DFT results

the reaction cyclo[C(CHC)CHCHCHCH]* → cyclo[C(CHC)CCHCHCH]* + H* on Ru(0001)
functional: optB88-vdW//rev-vdW-DF2
remark: not checked against measurements
reaction energy with each species adsorbed separately: 0.67 eV

the reaction cyclo[C(CCH2)CHCH(O)CHCHCH]* + O* → cyclo[C(CCH)CHCH(O)CHCHCH]* + OH* on Mo(111)
functional: rev-vdW-DF2
remark: not checked against measurements
reaction energy with each species adsorbed separately: 0.30 eV